Calculated properties

gaseous Cr(CO)6⁺ (cation of: hexacarbonylchromium) was studied in ωB97M-V//ωB97X-D3(BJ), where its ground-state 2S + 1 value equals 2.
splitting of chemisorbed SiHCH3 into adsorbed SiCH3 and a hydrogen adatom on Si-terminated MoSi2(112) with the tetragonal structure was studied in harmonic transition-state theory on r2SCAN+rVV10//rev-vdW-DF2 (remark: the same calculation in rev-vdW-DF2 missed its lab check on barriers), where its log10 k_fwd (s⁻¹) at 200 °C equals 6.2, its log10 k_fwd (s⁻¹) at 300 °C equals 7.4 and its log10 k_fwd (s⁻¹) at 400 °C equals 8.2.
the Σ7 (111) twist grain boundary in fcc Ir was studied in r2SCAN + Landauer transport (remark: this method missed its lab check), where its specific resistance (resistance × area) equals 0.490 fΩ m², its average probability of electron reflection equals 48.1 % and its areal Landauer conductance equals 0.9817 ×10¹⁵ S/m².
an O-vacancy center plus extra F in the near-interface region of the HfO2/Si(001) structure (0.3 Å into the amorphous HfO2 from interface 1, the upper (001) face of Si against HfO2) was studied in HSE (remark: one site in one model), where its net spin magnetic moment in charge state 0 equals 1 μ_B, its closest-neighbor bond length of the F atom, to Si, charge state 0 equals 1.662 Å, its intrinsic atomic orbital (IAO) partial charge of F in charge state 0 equals -0.53 e and its highest Hirshfeld atomic spin density, on Si, q = 0 equals 0.46 μ_B.
An H atom (neighbours Ga at 1.64 Å (which has 3 O), Zn at 1.86 Å (3 O); nearest O at 2.75 and 2.87 Å) at an O vacancy holding one H (charge +1; as H on metal; the missing O was bonded to 1 In, 1 Ga and 1 Zn; nearest metals Ga at 1.8 Å, Zn at 2.0 Å, In at 2.5 Å, Zn at 3.3 Å and In at 3.8 Å) in amorphous mixed oxide of indium, gallium and zinc in the atomic proportions 5:1:6 was studied in HSE06 on r2SCAN geometries (remark: such values missed their lab check, which had only other elements; a learned potential made the glass), where its ²H NMR quadrupolar coupling parameter C_Q equals 0.064 MHz and its η (EFG) equals 0.40.
the gas-phase reaction Co(EtCp)2 → Co + [CH3][CH2][C]1[CH][CH][CH][CH]1[CH]1[CH][CH][CH][C]1[CH2][CH3] was studied in PBE0-D3(BJ) (remark: the same calculation in ωB97M-V missed its lab check on main-group barriers; the saddle lies below the separated products; a ground state's spin is unsure; a bond opens before this saddle, over an unknown barrier; the products need a change of spin), where its one-step enthalpy of activation, 298 K equals 270.1 kJ mol⁻¹ and its activation entropy ΔS‡ at 298 K, 1 bar, one step equals -1 J/(mol K).
Within PW6B95-D3(BJ)//ωB97X-D3(BJ), the reactant complex of the gas-phase ligand exchange Cu(hfac)(vtms) + AlH3 → CuH(vtms) + AlH2(hfac) (singlet; hfac: hexafluoroacetylacetonate, vtms: vinyltrimethylsilane, SiC5H12) (remark: not checked against measurements) is found to have a ΔH(298 K) relative to separated reactants of -69.0 kJ mol⁻¹.
Within ωB97X-D3(BJ), gaseous SiS⁻ (doublet, anion of: silicon monosulfide) is found to have a ZPE of 0.040 eV and a vibrational frequency (harmonic) of 650 1/cm.
Within RPBE//rev-vdW-DF2, the (CH3)3CN adsorbate layer on the mixed Mo–N termination of β-Mo2N(001) (periodic surface cell of 1.62 square nanometres) (remark: not checked against measurements) is found to have an adsorbate formation energy, averaged over all adsorbates at 0.6/nm², with respect to CH4(g), NH3(g) and H2(g) of 3.35 eV, an adsorbate formation energy, averaged over all adsorbates at 1.2/nm², with respect to CH4(g), NH3(g) and H2(g) of 3.37 eV, an adsorbate formation energy, averaged over all adsorbates at 1.9/nm², with respect to CH4(g), NH3(g) and H2(g) of 3.45 eV, an adsorbate formation energy, averaged over all adsorbates at 2.5/nm², with respect to CH4(g), NH3(g) and H2(g) of 3.74 eV, an adsorbate formation energy, averaged over all adsorbates at 3.1/nm², with respect to CH4(g), NH3(g) and H2(g) of 3.90 eV and an adsorbate formation energy, averaged over all adsorbates at 3.7/nm², with respect to CH4(g), NH3(g) and H2(g) of 3.98 eV.
Within r2SCAN on HSE06 geometries, interstitial Co in monoclinic HfO2 (space group P21/c) (charge 0, spin 1/2, about C1 symmetry, nucleus: O with 1 Co at 2.01 Å and 3 Hf at 2.12 to 2.16 Å, 2.01 Å from the atom with the most spin) is found to have a quadrupolar coupling constant χ of oxygen-17 of -1.79 MHz and an atomic spin population (Voronoi partitioning) of 0.012 electrons.
An O atom (neighbours Ga at 1.93 Å (which has 5 O), In at 2.09 Å (5 O), In at 2.11 Å (6 O), In at 2.16 Å (6 O); 3.86 Å from the defect) at interstitial H (charge -1; as H on metal; nearest metals In at 1.9 Å, Zn at 1.9 Å, In at 2.3 Å, Ga at 3.1 Å and In at 3.3 Å) in InGaZnO4 in a low-density amorphous state at 4.75 g/cm³ was studied in r2SCAN ΔSCF (remark: not checked against measurements; a learned potential made the glass; usually not the lowest form at this charge; includes a lasting rearrangement of the glass; without the cell's charged background, about 0.2 eV higher per unit of positive charge), where its ΔEB(O 1s) with respect to the pristine-film O average equals -0.69 eV.
Within r2SCAN+rVV10, a C atom (bonded to 3 H and C) of intact adsorbed BuNH2 on amorphous Al2O3 surface at a coverage of 7.2 OH per nm² (θ = 0.90 nm⁻²) (remark: one small patch, and a learned potential made the glass; the surface is metastable, as it has a lower form) is found to have an internuclear distance of the carbon-hydrogen bond of 1.09 Å, a bond distance R(C–C) of 1.52 Å and a perpendicular height above the outermost heavy atom of the adsorbate-free substrate of 0.6 Å.
A metal with a share of the trapped electrons at interstitial H (charge -1; with two electrons trapped on metals) in amorphous Ga-Zn oxide (Ga:Zn = 2:1) was studied in r2SCAN ΔSCF (remark: not checked against measurements; a learned potential made the glass; without the cell's charged background, about 0.2 eV higher per unit of positive charge; most sites include a lasting rearrangement of the glass; most sites are probably less stable than at charge +1), where its Ga 2p binding energy minus its mean value in the defect-free film (averaged over 7 Ga sites) equals -0.49 eV, its lower end of the range of Ga 2p binding-energy shifts ΔEb at 7 Ga sites (zero at the Ga mean of the film without defects) equals -0.79 eV and its Ga 2p BE shift vs. the defect-free film's Ga mean (highest of 7 sites occupied by Ga) equals -0.19 eV.
interstitial H near the interface of HfO2/SiO2 on Si0.75Ge0.25(001) strained to Si (1.6 Å into the amorphous SiO2 from interface 1, the upper (001) face of Si0.75Ge0.25 against SiO2, bonded to 1 O at charge +1, bonded to 1 Si at charge -1) was studied in HSE (remark: one site in one model; one charge is only metastable; a lower state of another sort isn't counted; its depth differs with its charge; this method missed its lab check; includes rebonding), where its configuration coordinate displacement ΔQ for the +1/0 transition equals 3.6 amu^½ Å.
the gas-phase abstraction Ru(dmpd)2 + OH → Ru(CH3C(CH2)CHC(CH2)CH2)(dmpd) + H2O (dmpd: 2,4-dimethylpentadienyl) was studied in transition-state theory with Eckart tunneling on r2SCAN-D4//ωB97X-D3(BJ) (remark: not checked against measurements; overstated, as the saddle lies below the reactants), where its log₁₀ of the rate coefficient in cm³ molecule⁻¹ s⁻¹ at 100 °C in the high-pressure limit equals -9.3, its log₁₀ of the rate coefficient in cm³ molecule⁻¹ s⁻¹ at 200 °C in the high-pressure limit equals -9.2, its log₁₀ of the rate coefficient in cm³ molecule⁻¹ s⁻¹ at 300 °C in the high-pressure limit equals -9.2 and its log₁₀ of the rate coefficient in cm³ molecule⁻¹ s⁻¹ at 400 °C in the high-pressure limit equals -9.4.
Within GGA-PBEsol, B on O's site in MgO (space group Fm-3m) (charge +3, B relaxed off the site, like an interstitial beside a vacancy) is found to have a minimum principal value of the onsite force-constant tensor Φii of the boron atom of 22.3 eV/Å², an intermediate principal value of the onsite force-constant tensor Φii of the boron atom of 25.4 eV/Å² and an on-site spring constant k_max of boron in the direction of greatest stiffness of 25.4 eV/Å².
the reaction NO* → N* + O* on N/Ti-terminated TiN(100) was studied in harmonic transition-state theory on rev-vdW-DF2 (remark: this method missed its lab check on barriers), where its log10 k_fwd (s⁻¹) at 200 °C equals 3.7, its log10 k_fwd (s⁻¹) at 300 °C equals 5.3, its log10 k_fwd (s⁻¹) at 400 °C equals 6.4 and its log10 of the reverse rate constant in s⁻¹ at 300 °C, per site at unit coverages equals -4.2.
the gas-phase ion-pair formation e⁻ + Sn(CH2tBu)Cl3 → Sn(CH2tBu)Cl2⁺ + Cl⁻ + e⁻ was studied in B2GP-PLYP-D3(BJ)//ωB97X-D3(BJ) (remark: not checked against measurements), where its thermodynamic threshold energy at 0 K equals 7.53 eV.
the gas-phase dissociative electron attachment e⁻ + GeH2Me2 → GeHMe2 + H⁻ was studied in CCSD(T)//ωB97X-D3(BJ) (remark: not checked against measurements), where its thermodynamic threshold energy at 0 K equals 2.93 eV.
S on O's site in Si2ON2 (space group Cmc21) was studied in DD-RSH-CAM, where its r_min(S–Si), charge state q = -2 equals 2.20 Å and its S dopant offset from the lattice site at q = -2 equals 1.74 Å.
CH on B-precovered Rh(111) (23.8 B/nm²) (periodic surface cell of 1.01 square nanometres) was studied in rev-vdW-DF2 (remark: the surface itself rearranges; the layer rearranges into a lower form than its reference), where its shortest C–B bond length between adsorbate and surface equals 1.58 Å, its shortest C–Rh bond length between adsorbate and surface equals 2.28 Å and its intramolecular C–H bond length of the adsorbed species equals 1.09 Å.
Within r2SCAN+rVV10, a Mg interstitial defect in monoclinic As2Te3 is found to have a r_min(Mg–Te), charge state q = +2 of 2.89 Å.
An isolated [100] wire in vacuum, 1.46 nm in diameter, of AlRh (space group #221) (38 atoms/cell, cell formula Al19Rh19) was studied in r²SCAN (remark: not checked against measurements), where its formation energy per atom relative to the parent bulk crystal at 0 K equals 0.540 eV/atom and its effective surface energy γ_eff at 0 K (excess energy per nominal area) equals 2.40 J m-2.
Within ωB97X-D3(BJ), gaseous RhCp(CO)(CNMe)⁺ (doublet, cation of: carbonyl(cyclopentadienyl)(methyl isocyanide)rhodium) is found to have a ZPE of 3.868 eV.
Within RPBE//r2SCAN+rVV10, H2 adsorbed on Mo(110), with half a layer of O in threefold hollows (2×1) (1.12 nm² cell) (remark: not checked against measurements) is found to have an E_ads of the molecule (negative = bound) of 0.23 eV.
[Ti(OH)4(H2O)2](aq) + C8H6O4(aq) = [Ti(C8H5O4)(OH)3(H2O)2](aq) + H2O (ligand, in any protonation state: phthalate) was studied in ωB97M-V/C-PCM//B3LYP-D4 with no outer waters (remark: not checked against measurements, and ωB97M-V/SMD's mean absolute error on binding constants is 8.1 log units), where its log_10 K (25 °C) equals 5.4.
A Xe atom (no bond to the surface) of reacted XeF2 (split into Xe (with no bond to the surface), F (on Ru) and HF (with H from the slab, with no bond to the surface)) on Ru(0001) slab with H adatoms in threefold fcc sites at full monolayer coverage (θ = 0.99 nm⁻²) was studied in r2SCAN+rVV10 (remark: other products may be lower), where its perpendicular height above the outermost heavy atom of the adsorbate-free substrate equals 4.1 Å.
AlCl/NiAl(110), Al/Ni-terminated surface (periodic surface cell of 0.94 square nanometres) was studied in optB88-vdW//rev-vdW-DF2 (remark: not checked against measurements), where its coverage-averaged adsorption energy at 1.1/nm², per adsorbate, negative when stable equals -2.26 eV, its coverage-averaged adsorption energy at 6.4/nm², per adsorbate, negative when stable equals -2.38 eV, its coverage-averaged adsorption energy at 7.5/nm², per adsorbate, negative when stable equals -2.38 eV, its coverage-averaged adsorption energy at 8.5/nm², per adsorbate, negative when stable equals -2.32 eV, its coverage-averaged adsorption energy at 9.6/nm², per adsorbate, negative when stable equals -2.18 eV and its coverage-averaged adsorption energy at 10.7/nm², per adsorbate, negative when stable equals -1.95 eV.
one Ga atom on free-standing graphene with a divacancy whose 4 rim atoms are replaced by N and O in turn (at the transition state for passing through) was studied in r2SCAN+rVV10, where its deformation energy of the sheet equals 1.21 eV.
an excess hydrogen atom in a-W2N (most favorable site in a single supercell, 1.94, 1.96 and 1.98 Å from nearby W atoms, zero-point energy not included) was studied in RPBE on rescaled r2SCAN geometries (remark: not checked against measurements; a learned potential made the glass), where its solution energy E_sol at the lowest-energy site (per atom, referenced to H2 gas) equals -0.15 eV.
Within PBEsol ΔSCF on r2SCAN+rVV10 geometries, a C atom (in C5H8O2; bonded to O and 3 C; C-O 1.42 Å, C-C 1.49 to 1.52 Å) of reacted acetylacetone (enol) (turned into C6H11O2 (with CH3 from the slab, on Si)) on amorphous SiO2 with 4.1 Si-CH3 per nm² (coverage 0.69 per nm²) (remark: not checked against measurements; one small patch, and a learned potential made the glass; other products may be lower) is found to have a ΔBE(C 1s) vs. C bound to O and 2 C in Hacac(g), with bonds of 1.31, 1.38 and 1.49 Å to heavy atoms of -1.45 eV.
the silyl-transfer reaction AlH(CH3)2 + SiH4 → AlH(SiH3)(CH3) + CH4 in the gas phase was studied in ωB97X-D3(BJ), where its entropy change from separated reactants to the transition state on the singlet potential energy surface at 298 K and 1 bar equals -135.6 J/(mol K) and its zero-point energy correction to the activation enthalpy from separated reactants (singlet pathway) equals 3.8 kJ mol⁻¹.